DFT results

Compound  Symmetry  System  Functional  Remark  Result
LiLa2CuO2S2  P-4m2  -0.8% biaxial strain in the (100) plane  SevenNet-0 (machine-learned potential)  -  energy difference ΔE with respect to the unstrained lattice 0.976 meV per atom; mean in-plane stress σ_∥ (positive = tensile) -1.139 GPa
Sc2In3N5  Imm2, orthorhombic  -  vdW-DF-cx  doubtful: it includes the strain energy of another functional's geometry  formation energy -0.92 eV per atom
MgCdB4C4  P2/m, monoclinic  -  r2SCAN  -  conduction-band effective mass 0.52 m₀
Ag5Sn  C2  -  PBEsol  -  formation energy -0.04 eV per atom